Mo(N(CH3)2)4* ⟶ Mo(N(CH3)2)3* + N(CH3)2* over Mo(321) with preadsorbed H at 10.8 atoms nm⁻², 1.67 nm² cell by rev-vdW-DF2 => breaking Mo-N bond distance at the TS 2.68 Å, TS imaginary mode frequency with a frozen slab (absolute value) 128 cm⁻¹, transition-state net Bader charge of the adsorbate -0.61 e, ZPE correction to Ea,fwd -0.06 eV